First-principles data

At the r²SCAN+rVV10 level, the etch step (*Si)(*SiH)Si(OH)2 + H2O2(g) → (*Si)Si(OH)3 + *SiH(OH) (H2O2 breaking the Si-Si chain bond; once the site has reacted with 1 H2O) on Si(110), with one H on each top Si atom (1.25 nm² cell) shows a new Si-O bond length in the product, shorter of two of 1.62 Å and a length of the longer of the two newly formed Si-O bonds in the product of 1.68 Å.
According to r²SCAN+rVV10, the etch step (*N)2(*NH)SiH + H2O(g) → (*N)(*NH)SiH(OH) + *NH (H2O breaking the Si-N back bond (to *N)) on β-Si3N4(0001) with 6.0 × 10¹⁴ Si-H and 6.0 × 10¹⁴ NH cm⁻² (1.50 nm² cell) has a product Si-O bond length (new bond) of 1.64 Å and a product N-H bond length (new bond) of 1.01 Å.
At the r²SCAN+rVV10 level, the reaction O-H* + SiMe3(NHSiMe3) + MeNH2 → O-SiMe3* + SiMe3(NH2) + MeNH2 (first ligand exchange) on low-cristobalite SiO2(101) carrying 4.9 single (Q³) SiOH groups per 100 Å² (1.63 nm² cell) shows a final-state Si–O bond length (new bond) of 1.66 Å.